First-principles data

Q: What does r2SCAN-D4//ωB97X-D3(BJ) give for the gas-phase ion-pair formation e⁻ + SbMe2(NiPr2) → SbMe(NiPr2)⁺ + CH3⁻ + e⁻ (remark: not checked against measurements)?
A: The thermodynamic threshold energy at 0 K is 8.48 eV.